DFT results

Sr4GeS5 in I4; optB88-vdW (remark: doubtful); harmonic mean of the directional hole effective masses: 1.459 m0
tiemannite (HgSe), -1.5% uniaxial strain along [111], other dimensions held; PBEsol+D3(BJ); ΔE vs. the undeformed cell: 1.787 meV/atom; uniaxial stress (+ tensile, − compressive): -1.271 GPa